DFT results

ZnS (zinc sulfide) (space group P3m1), Ge_Zn (site 1 of 8), substituted fraction x = 1/24 by mBEEF (remark: doubtful: it includes the strain energy of another functional's geometry) -> substitution energy 2.61 eV
Sn6AsTe3S2 (space group C2/m), Ti_Sn (site 1 of 2), substituted fraction x = 1/18 by PET-OMAD-S (machine-learned potential) -> substitution energy -1.35 eV
Nb6RhAu intermetallic (space group Pm-3), Cd_Au, substituted fraction x = 1/4 by r2SCAN meta-GGA -> substitution energy 1.07 eV
A15 PdV3 (space group Pm-3n), In_V, substituted fraction x = 1/24 by r2SCAN meta-GGA -> substitution energy 0.30 eV
Mg6RhIn2 intermetallic (space group P31m), Cd_In, substituted fraction x = 1/12 by HSE06 hybrid DFT -> substitution energy 0.15 eV
Ba2CuN2 (barium copper nitride) (space group I4/mmm), Sr_Ba, substituted fraction x = 1/10 by SCAN+rVV10 (remark: doubtful: it includes the strain energy of another functional's geometry) -> substitution energy -0.11 eV
KSn2I5 (potassium tin iodide) (space group Fmmm), Al_Sn, substituted fraction x = 1/8 by AM05 (remark: doubtful: it includes the strain energy of another functional's geometry) -> substitution energy 0.96 eV
ordered ZnS0.5Se0.5 (space group Pmc21), Al_Zn (site 3 of 4), substituted fraction x = 1/16 by DFT (PBEsol) -> substitution energy 1.03 eV
Sn4Ge3Si5 (space group Pm), Pb substituting for Sn (next to 2 Si and 2 Sn), 1 in 8 by DFT (PBEsol) -> substitution energy 0.65 eV
Ca2Rh3Pt (space group R-3m), Ag substituting for Rh, 1 in 12 by DFT (PBEsol) -> substitution energy 0.06 eV
ZrV2B2 (zirconium vanadium boride) (space group I4/mmm), Ta_V, substituted fraction x = 1/10 by HSE06 hybrid DFT -> substitution energy 0.79 eV
MgPt5As (magnesium platinum arsenide) (space group P4/mmm), Ag_Mg, substituted fraction x = 1/4 by r2SCAN meta-GGA -> substitution energy 3.07 eV
ZrMo2O8 (zirconium molybdenum oxide) (space group C2/m), Hf_Zr, substituted fraction x = 1/4 by DFT-LDA (remark: doubtful: it includes the strain energy of another functional's geometry) -> substitution energy 0.16 eV
Hf2Zr3CrN6 (hafnium zirconium chromium nitride) (space group P-3m1), vanadium on the hafnium site, substituted fraction x = 1/6 by r2SCAN meta-GGA (remark: doubtful: two programs disagree under PBEsol) -> substitution energy 1.14 eV
V2Ir3Zn intermetallic (space group P4/mmm), Al_Zn, substituted fraction x = 1/4 by DFT-LDA (remark: doubtful: it includes the strain energy of another functional's geometry) -> substitution energy -1.35 eV
Hf3Zr3In intermetallic (space group P63/m), Sc_Zr, substituted fraction x = 1/12 by HSE06 hybrid DFT -> substitution energy -0.10 eV